First-principles data

Crystal; Space group; System; Method; Remark; Result
CH3(ads) → CH2(ads) + H(ads) on Al/Cu-terminated η2-CuAl(001) in the b < c < a axis setting; -; -; rev-vdW-DF2; not checked against measurements; ΔEr (each adsorbed species calculated separately) 0.47 eV
monoclinic ZrO2; P21/c; Os on Zr's site, charge +1, spin 3/2, about C1 symmetry, nucleus: Zr with 7 O at 2.04 to 2.25 Å, 3.22 Å from the atom with the most spin; PBEsol on HSE06 geometries; "hardly checked against measurements for such a metal; the isotropic part lacks core polarization"; anisotropic component (A∥ − A_iso)/2 of the ⁹¹Zr hyperfine tensor -0.97 MHz